DFT results

According to LAK on r2SCAN geometries, GaN (space group P6_3mc) doped with 9.2×10²⁰ cm⁻³ of S replacing 2.08% of the N atoms (periodic charge-neutral doping, pristine r2SCAN lattice constants, SOC not included) (remark: not checked against measurements) has an electron–dopant scattering potential (rms matrix element × cell volume) for states 0.61 Å⁻¹ apart and 1.21 eV from the band edge of 37 eV Å³.